Within PET-OMAD-S+D3(BJ) (machine-learned potential), InGaZnO4 [R3m] (+1% biaxial strain in the (10-10) plane) is found to have an energy relative to the unstrained cell of 1.677 meV/atom and a mean in-plane stress, positive in tension of 2.312 GPa.
GaAl2N3 [P63mc] (+1% biaxial strain in the (0001) plane, other dimensions held) was studied in r2SCAN, where its energy relative to the unstrained cell equals 3.270 meV/atom and its mean in-plane stress, positive in tension equals 5.076 GPa.
Cu2ZnSiS4 [Pc, no. 7] (+1.5% (001) biaxial strain) was studied in r2SCAN, where its energy relative to the unstrained cell equals 3.995 meV/atom and its mean in-plane stress, positive in tension equals 2.358 GPa.
Within rVV10, BiSbOS2 [P4/nmm, no. 129] (-3% (001) biaxial strain) is found to have an energy relative to the unstrained cell of 23.17 meV/atom and a mean in-plane stress, positive in tension of -5.902 GPa.
Within vdW-DF-cx, Ta2O5 [Cmmm, no. 65] (+2.4% (100) biaxial strain) is found to have an energy relative to the unstrained cell of 23.07 meV/atom and a mean in-plane stress, positive in tension of 10.84 GPa.
Within r²SCAN+SOC, MgLaCu2 [Fm-3m] (+3.6% biaxial strain in the (111) plane, other dimensions held) (remark: doubtful) is found to have an energy relative to the unstrained cell of 16.76 meV/atom.
Within TM, Al2SnSe [I-42d] (+1% biaxial strain in the (110) plane) is found to have an energy relative to the unstrained cell of 1.391 meV/atom and a mean in-plane stress, positive in tension of 1.038 GPa.
Within r²SCAN+SOC, InAl3P2Sb2 [Cm, no. 8] (+1% (001) biaxial strain) is found to have an energy relative to the unstrained cell of 1.873 meV/atom and a mean in-plane stress, positive in tension of 1.151 GPa.